Crystal  Space group  Theory  Magnetic moment per atom [μB per atom]
orthorhombic CsKSr2F6  #26  r²SCAN  0.00
hexagonal MgMn2Co6Ge4  #191  r²SCAN  0.00
orthorhombic MoPtAl6  #31  r²SCAN  0.00
hexagonal Ni6BP2  #174  r²SCAN  0.00
monoclinic Sr2CoMoO6  #12  PBE+U  0.00
tetragonal Fe6GaAl  #123  GGA-PBE  1.73
tetragonal PuCrH8  #126  r²SCAN  0.00
trigonal Ba3SrNb2O9  #150  r²SCAN  0.00
orthorhombic LiBaMn2As3  #25  r²SCAN  1.14
beta-KTe  -  r2SCAN+rVV10  0.00
tetragonal Te  #139  GGA-PBE  0.00
KReO4  I41/a  r2SCAN+rVV10  0.00
tetragonal Rh8Zn  #139  r²SCAN  0.40
rhombohedral Li2Mn3O4  #166  r²SCAN  0.00
tetragonal LiCN  #107  r²SCAN  0.00
La2MgAs2  P4/mbm  r²SCAN  0.00